## ClH2I3La2 (space group #156)
HSE06+D3 results
computed energy gap: 4.22 eV

## AlCo4Ti3 (space group #229)
GGA-PBEsol results
computed energy gap: 0.00 eV

## SrInClBr2 (space group P21/m)
r²SCAN results
computed energy gap: 3.25 eV

## SrThCl6 (space group R-3), +0.75% shear strain between [11-20] and [0001]
HSE results
remark: doubtful: the k-points may have missed a band edge, or a crossing of bands
computed energy gap: 6.65 eV

## CsI6LaNa2 (space group #146)
AM05 results
computed energy gap: 3.04 eV

## GaNb2P (space group #166)
WC results
computed energy gap: 0.00 eV

## MgO (space group Fm-3m), +3% shear strain between [001] and [110]
B1WC results
computed energy gap: 6.15 eV
experiment: unstrained MgO (Fm-3m): band gap 7.77 eV

## CdCl2F2Rb2 (space group #139)
r²SCAN+D4 results
computed energy gap: 4.48 eV

## AgCu5 (space group #155), using the RhCu5 cell parameters
HSE12s+SOC results
computed energy gap: 0.00 eV

## LaPt4Zn (space group #216)
BLYP results
computed energy gap: 0.00 eV

## calcium hexafluoroplumbate (space group #148)
WC results
computed energy gap: 2.83 eV

## Br4Cl2RbScZn (space group #5)
B1WC results
computed energy gap: 4.27 eV

## CoFe2Ni3 (space group #10)
HSE results
remark: doubtful: the cell isn't fully relaxed
computed energy gap: 0.00 eV

## Pd2Pt2Ge (space group Pm)
r²SCAN results
computed energy gap: 0.00 eV

## AlV3O6 (space group R3)
GGA-PBEsol results
remark: not the ground state
computed energy gap: 0.00 eV

## Al4Ir5Mo2Ru (space group #139), under uniaxial strain of -1.6% in the [100] direction
HSE results
computed energy gap: 0.00 eV